First-principles data

formula; space group; system; theory; remark; work function [eV]
(001) tetragonal PtIr surface; I41/amd; film 7.8 angstroms in thickness; optPBE-vdW; -; 5.81
ZrMoSe4; -; Bi substituting for Se (next to 2 Mo and 1 Zr) in a sheet, 1 in 24; r2SCAN meta-GGA; doubtful: a missing or small moment may come from starting with too little spin, or none; 5.73
(110) tetragonal AlLa2Mg surface; P4/mmm; film 5.3 angstroms in thickness; r2SCAN+D3(BJ)-ATM; -; 3.23
SrMgZn2Ge2; -; (11-20) film, about 9 Å thick (on the ordered crystal's own axes), with In for the outermost Zn; HSE06 hybrid DFT; doubtful: this k-mesh is coarse for a metal; 3.96
CaScSe2; -; (100) film, about 8 Å thick ({110} on the underlying cubic axes), with Ba for the outermost Ca; DFT-LDA; -; 2.69
(10-10) rhombohedral Al4RhIr2Ca surface; R-3m; film 4.9 angstroms in thickness; HSE06 hybrid DFT; -; 3.74
TiZr2S3Se3; -; tantalum incorporated on the zirconium sublattice (Ta_Zr) (next to 3 S and 3 Se) in a sheet, 1 of 6 replaced; DFT (PBEsol); -; 5.40
GaIn5Mg4; -; slab cut parallel to the (001) plane, thickness: approx. 14 Å, indexing: ordered cell, substitution: Al for outermost In; HSE06 hybrid DFT; -; 3.85